Q: What does r²SCAN give for C3 Ge4 Si1 in P3m1?
A: The lowest zone-centre optic mode frequency (negative when imaginary) is 50.69 cm⁻¹.

Task: estimate the LDA result for Hg5 S1 Se1 Te3 in R3m (under uniaxial strain of +2% in the [0001] direction, other dimensions fixed).
Answer: strain energy per atom 3.120 meV per atom and uniaxial stress (tension positive) 1.604 GPa

Q: What does optPBE-vdW give for Al2 As2 Ga2 P1 Sb1 in P2?
A: The ΔH_f is -0.38 eV atom⁻¹.

Q: What does PET-OMAD-S (machine-learned potential) give for Ba2 Cl6 Rb1 Tl1 in R3?
A: The lowest zone-centre optic mode frequency (negative when imaginary) is 39.50 cm⁻¹.

Task: estimate the r²SCAN result for Hf3 O8 Si1 in I-42m.
Answer: volume per atom 10.6 Å3/atom

Task: estimate the HSE06 result for Rb2SeO2F4 in I4/mmm.
Answer: ΔH_f -1.87 eV atom⁻¹

Q: What does r²SCAN give for Cs2ScGaTe4 in C2?
A: The ΔH_f is -1.17 eV atom⁻¹.

Q: What does HSE06 give for Be3CdZn3S7 in R3m?
A: The computed band gap is 2.99 eV.

Q: What does GW (G0W0@r2SCAN) give for Hg1 I2 O2 Pb2 in C2/m?
A: The computed band gap is 2.94 eV.

Q: What does MACE-MPA-0 (machine-learned potential) give for Au1 In3 O6 in P-1?
A: The volume per atom is 12.9 Å3/atom.

Task: estimate the r²SCAN result for Cd1 Mg1 P4 Sn2 in I-4.
Answer: unit cell dimension a 5.918 Å, length of lattice vector c 11.54 Å, ρ 4.093 g/cm^3 and mean nearest-neighbour distance 2.531 Å

Q: What does r²SCAN give for AcZn2PN4 in I-42m (+0.75% biaxial strain in the (100) plane)?
A: The ε(0) is 16.5.